Calculated properties

rev-vdW-DF2 gives an ordered monolayer of the carboxylic acid C19H38O2 (R-COOH → RCOO* + H*, R = octadecyl, H* on a surface anion) on uncovered (110) surface of TiO$_{2}$ with the rutile structure (surface density 3.49 molecules per nm², 2 in each cell) (remark: this kind of calculation missed its lab check; sensitive to the slab's thickness; such changes were mostly too negative) a coating-induced vacuum level shift without band bending of -1.31 eV. rev-vdW-DF2 gives an ordered monolayer of the amine C4H11N (R-NH2 → RNH2*, R = butyl) on clean Al(111) (surface density 3.63 molecules per nm², 1 in each cell) (remark: this kind of calculation missed its lab check; such changes were mostly too negative; a thicker slab binds a little more weakly) a work function difference (coated minus uncoated) of -2.38 eV. BEEF-vdW on rev-vdW-DF2 geometries gives an ordered monolayer of the thiol C6H6S (R-SH → RS* + ½ H2, R = phenyl) on clean Ni(111) (surface density 3.21 molecules per nm², 1 in each cell) (remark: this kind of calculation missed its lab check; such changes were mostly too negative; a ring has leant over, and binds through its carbons) a work function difference (coated minus uncoated) of -1.42 eV. rev-vdW-DF2 predicts that an ordered monolayer of the sulfonic acid C6H6O3S (R-SO3H → RSO3* + ½ H2, R = phenyl) on clean Ir(111) (surface density 4.49 molecules per nm², 2 in each cell) (remark: this kind of calculation missed its lab check; such changes were mostly too negative) has a work function difference (coated minus uncoated) of -3.36 eV. optB88-vdW on rev-vdW-DF2 geometries gives an ordered monolayer of the thiol C4H10S (R-SH → RS* + H*, R = butyl, H* on a surface anion) on pristine (10$\bar{1}$0) face of GaN (surface density 2.43 molecules per nm², 2 in each cell) (remark: this kind of calculation missed its lab check; such changes were mostly too negative) a coating-induced vacuum level shift without band bending of -0.86 eV. rev-vdW-DF2 predicts that an ordered monolayer of the aminosilane C12H29NSi (O-H* + R-SiMe2(NMe2) → O-SiMe2R* + HNMe2, R = octyl) on 4H-SiC (0001) bearing a single OH on each uppermost Si atom (surface density 2.04 molecules per nm², 1 in each cell) (remark: this kind of calculation missed its lab check; on the hexagonally stacked one of this polytype's two terraces; such changes were mostly too negative; the uncoated slab has two close forms, which differ in work function) has a coating-induced vacuum level shift without band bending of 0.05 eV. r²SCAN+rVV10 on rev-vdW-DF2 geometries predicts that an ordered monolayer of the carboxylic acid C5H10O2 (R-COOH → RCOO* + ½ H2, R = butyl) on bare θ-TaN(0001), ending in Ta (3.84 molecules per nm², 2 per cell) (remark: this kind of calculation missed its lab check; such changes were mostly too negative; a carboxylate has bent over, and binds through its carbon too) has a work function difference (coated minus uncoated) of -2.46 eV. optB88-vdW on rev-vdW-DF2 geometries predicts that an ordered monolayer of the phosphonic acid C6H2F5O3P (R-PO(OH)2 → RPO3H* + ½ H2, R = pentafluorophenyl) on pristine (110) face of RuAl (surface density 3.19 molecules per nm², 2 in each cell) (remark: this kind of calculation missed its lab check; r2SCAN+rVV10's magnetism here may be an artefact; such changes were mostly too negative; noisy by about 0.05 eV) has a work function difference (coated minus uncoated) of -0.29 eV. rev-vdW-DF2 predicts that an ordered monolayer of the carboxylic acid C7H5F9O2 (R-COOH → RCOO* + H*, R = 1H,1H,2H,2H-perfluorohexyl, H* on a surface anion) on bare monoclinic HfO$_{2}$(001) substrate (surface density 2.53 molecules per nm², 2 in each cell) (remark: this kind of calculation missed its lab check; such changes were mostly too negative; the surface may rebuild to a lower form; includes a rearrangement of the surface) has a coating-induced vacuum level shift without band bending of -1.31 eV.